First-principles data

We ran r2SCAN meta-GGA on Zn3Ni13 (101) (I4/mmm) and found that its γ_surf is 2.10 J/m2.
We ran r2SCAN meta-GGA on BiNi2Sc5 (001) (I4/mcm) and found that its WF is 3.96 eV.